DFT results

- ordered Ba0.375Sr0.625Si2 (space group Pm): DFT-r2SCAN formation energy from the elements -0.42 eV per atom
- BaNiC (space group C2/m): DFT-r2SCAN formation energy from the elements 0.03 eV per atom
- LaAu2InO4 (space group R3): DFT-r2SCAN formation energy from the elements -1.74 eV per atom
- FeAlW2O6F6 (space group R3): r2SCAN+U+rVV10 formation energy from the elements -2.68 eV per atom
- Ir2FeGa (space group Fm-3m): DFT-r2SCAN formation energy from the elements -0.35 eV per atom
- Cu4WO5 (space group I4): DFT-r2SCAN formation energy from the elements -1.19 eV per atom
- TaFe2As3 (space group P-6m2): r2SCAN+rVV10 formation energy from the elements -0.25 eV per atom
- ScGaTiO5 (space group P2_1/c), nonmagnetic calculation: r2SCAN+U formation energy from the elements -3.12 eV per atom
- Nb4Mo9N14 (space group P6_3/m): DFT-r2SCAN formation energy from the elements -0.76 eV per atom
- Fe3(PO4)(OH)6·3H2O (space group C2): r2SCAN+U+rVV10 formation energy from the elements -1.40 eV per atom
- Cu2TaAl (space group Cm): DFT-r2SCAN formation energy from the elements -0.16 eV per atom
- Ba2CuZrN3 (space group Pnma): DFT-r2SCAN formation energy from the elements -0.93 eV per atom
- Ti2Ni4P3 (space group P-62m): r2SCAN+rVV10 formation energy from the elements -0.95 eV per atom
- PtZrIrS5 (space group Pm): r2SCAN+rVV10 formation energy from the elements -0.95 eV per atom
- spinel magnesium thioaluminate: r2SCANh formation energy from the elements -1.41 eV per atom
- BaVC (space group P4/nmm): DFT-r2SCAN formation energy from the elements -0.35 eV per atom